First-principles data

Formula	Space group	System	Method	Remark	Result
GaSbP2	P-4m2	on the lattice of GaAlP2	optB88-vdW	-	DOS within ~0.2 eV of E_F 0.562 states/eV per atom
GaBAsSb	R3m, #160	-	r²SCAN	-	DOS within ~0.2 eV of E_F 0.337 states/eV per atom; Fermi-surface average of v_F 9.502 10⁵ m/s
vanadium dioxide	P4_2/mnm, #136	in the unit cell of TaO2	PBEsol	-	DOS within ~0.2 eV of E_F 0.660 states/eV per atom; near-E_F spin polarization 97.16 %
Fe3Co2Ni	P4/mmm, #123	-	WC	-	DOS within ~0.2 eV of E_F 0.999 states/eV per atom; near-E_F spin polarization -71.59 %; largest single-site spin moment (m_max) 2.739 μ_B
ZrSnSe4	P2/m	+3% biaxial strain in the (100) plane	LDA	doubtful: the k-mesh, or the interpolation on it, may be too coarse	DOS within ~0.2 eV of E_F 0.261 states/eV per atom
VNbSe4	P-6m2, #187	(0001) plane strained biaxially by +1.6%	LDA	-	DOS within ~0.2 eV of E_F 0.754 states/eV per atom; near-E_F spin polarization -17.40 %; largest single-site spin moment (m_max) 0.775 μ_B
potassium metagallate	P4/mmm, #123	-	rev-vdW-DF2	-	DOS within ~0.2 eV of E_F 0.155 states/eV per atom; Fermi-surface average of v_F 3.000 10⁵ m/s
Mo5Ni	P-6m2	-	PBE	-	DOS within ~0.2 eV of E_F 1.158 states/eV per atom
CoNiCu	Imm2, #44	(100) plane strained biaxially by +1.5%	PBEsol	-	DOS within ~0.2 eV of E_F 1.197 states/eV per atom; Fermi-surface average of v_F 2.304 10⁵ m/s; near-E_F spin polarization -73.65 %; largest single-site spin moment (m_max) 1.662 μ_B; energy relative to the unstrained structure 5.554 meV per atom; mean in-plane normal stress in the tension-positive convention 5.603 GPa
L12 TaRh3	Pm-3m, #221	-	rev-vdW-DF2	-	DOS within ~0.2 eV of E_F 0.540 states/eV per atom; Fermi-surface average of v_F 5.245 10⁵ m/s
TaWMo2As4	P-6m2, #187	-	WC	-	DOS within ~0.2 eV of E_F 1.040 states/eV per atom
CuZr	Pm-3m	-	PBE	-	DOS within ~0.2 eV of E_F 1.418 states/eV per atom; Fermi-surface average of v_F 2.830 10⁵ m/s
RuCoAl2	P4/mmm, #123	under uniaxial strain of -1% in the [110] direction	PBEsol	-	DOS within ~0.2 eV of E_F 0.601 states/eV per atom; Fermi-surface average of v_F 4.006 10⁵ m/s; energy relative to the unstrained structure 1.094 meV per atom; longitudinal stress in uniaxial tension (+) or compression (−) -2.677 GPa
copper indium oxide	R3m, #160	at 1.5 gigapascals	PBE	-	DOS within ~0.2 eV of E_F 0.394 states/eV per atom; Fermi-surface average of v_F 1.875 10⁵ m/s
Co2NiCu	Pmm2, #25	-	PBE	-	DOS within ~0.2 eV of E_F 1.006 states/eV per atom; Fermi-surface average of v_F 2.693 10⁵ m/s; near-E_F spin polarization -69.09 %; largest single-site spin moment (m_max) 1.696 μ_B
ZnCo2Ge	Fm-3m, #225	-	vdW-DF-cx	-	DOS within ~0.2 eV of E_F 0.664 states/eV per atom; Fermi-surface average of v_F 2.603 10⁵ m/s; near-E_F spin polarization 11.77 %; largest single-site spin moment (m_max) 0.057 μ_B
MnFeCo2Ni4	Pmm2	-	PBE	-	DOS within ~0.2 eV of E_F 0.898 states/eV per atom; near-E_F spin polarization -31.69 %; largest single-site spin moment (m_max) 3.250 μ_B
manganese sulfide	P6_3/mmc, #194	-	PBE	doubtful	DOS within ~0.2 eV of E_F 0.067 states/eV per atom
ThCu2H2	P6/mmm, #191	-	r²SCAN	-	DOS within ~0.2 eV of E_F 0.468 states/eV per atom
rock-salt hafnium carbide	Fm-3m, #225	(110) plane strained biaxially by -1%	optB88-vdW	-	DOS within ~0.2 eV of E_F 0.141 states/eV per atom; energy relative to the unstrained structure 4.441 meV per atom; mean in-plane normal stress in the tension-positive convention -5.844 GPa
B2 AuZn	-	at 8 gigapascals	PBE	-	DOS within ~0.2 eV of E_F 0.230 states/eV per atom; Fermi-surface average of v_F 14.91 10⁵ m/s
Ge2Ga2Te5	P-3m1, #164	-	r2SCAN+rVV10	doubtful: the k-mesh, or the interpolation on it, may be too coarse	DOS within ~0.2 eV of E_F 0.313 states/eV per atom
rammelsbergite (NiAs2)	Pnnm	+2.4% uniaxial strain along [010]	PBEsol	-	DOS within ~0.2 eV of E_F 0.417 states/eV per atom; energy relative to the unstrained structure 6.297 meV per atom; longitudinal stress in uniaxial tension (+) or compression (−) 5.135 GPa
MnFePt2	P4/mmm, #123	-	PBEsol	not the ground state	DOS within ~0.2 eV of E_F 0.703 states/eV per atom; Fermi-surface average of v_F 4.337 10⁵ m/s; near-E_F spin polarization -32.74 %; largest single-site spin moment (m_max) 3.678 μ_B